First-principles data

Formula, Space group, System, Theory, Remark, Substitutional energy [eV]
Ag2HgSnS2Se2, C2, "Br substituting for S, 1 in 8", HSE06, doubtful: it includes the strain energy of another functional's geometry, 0.45
Nb2CN, P63/mmc, "Cl substituting for C, 1 in 8", PET-OMAD-S (machine-learned potential), -, 0.67
Bi2Ge3O9, No. 176, "W_{Bi}, 1 out of 4", r2SCAN+rVV10, -, 2.33
Ta2SrBa3O9, No. 164, "H_{O} (6-fold site), 1 out of 27", r2SCAN+D3(BJ)-ATM, -, 5.74
Zn6Au6Ca, No. 12, "Ga_{Zn} (site 2 of 2), 1 out of 12", PBEsol, -, 0.11
Cs2AgAuCl6, I4/mmm, "I substituting for Cl (next to 1 Ag), 1 in 24", r2SCAN, -, 0.81
RaNa2As2, No. 139, "P_{As}, 1 out of 18", TM, doubtful: it includes the strain energy of another functional's geometry, 0.20
SnCu5, No. 216, "Cd_{Sn}, 1 out of 4", PET-OMAD-S (machine-learned potential), -, 0.18
Sc4CS3, No. 139, "Se_{S} (site 2 of 2), 1 out of 12", HSE06, -, 0.88
Al2MgO4, No. 63, "Ta_{Al}, 1 out of 12", r2SCAN+D3(BJ), doubtful: it includes the strain energy of another functional's geometry, 5.03
AgP2F12, -, "As_{P} in a sheet, 1 out of 6", r2SCAN+SOC, doubtful: it includes the strain energy of another functional's geometry, 3.00
AlZn7, No. 187, "In_{Zn} (site 3 of 3), 1 out of 21", HSE06, doubtful: it includes the strain energy of another functional's geometry, 0.60
In2Rh3Y3, No. 193, "Sn_{In}, 1 out of 8", r2SCAN, -, -0.06
Ga2InMg9, No. 123, "Ge_{Ga}, 1 out of 8", PET-MAD-S 1.6 (machine-learned potential), -, -0.03
Ag2SnSSe2, Cm, "Mg substituting for Ag, 1 in 12", r2SCAN, doubtful, -1.87
Mo3V8Hf, No. 156, "Ta_{V} (site 4 of 4), 1 out of 24", PBEsol, -, 0.60
1T-HfTe2, -, "Mg_{Hf}, 1 out of 9", PET-OMAD-S (machine-learned potential), doubtful: it includes the strain energy of another functional's geometry, 1.36
stannite-type SnHgCu2Te4, -, "Se_{Te}, 1 out of 16", optB88-vdW, doubtful: it includes the strain energy of another functional's geometry, -0.21
Si2CN4, No. 7, "Mg_{Si}, 1 out of 8", PBEsol, doubtful: it relaxed to a cell whose proportions differ from the given one's by over 8%, 4.49
AlIn3Sb4, No. 160, "Si_{Sb} (site 4 of 4), 1 out of 16", PBEsol, -, 0.91
Zn2HgMgS4, No. 121, "In_{Hg}, 1 out of 4", PET-OMat-S (machine-learned potential), -, -0.44
NaMgLaWO6, C2/m, "Rb substituting for Na, 1 in 4", PBEsol, -, 0.16
Ti3ZrGe3Si5, No. 3, "Al_{Ge} (next to 2 Ge, 7 Si, 3 Ti and 2 Zr), 1 out of 9", GAM, doubtful: it includes the strain energy of another functional's geometry, 0.52
Rh2ZrSc, No. 225, "Hf_{Zr}, 1 out of 8", r2SCAN+D3(BJ)-ATM+SOC, -, -0.19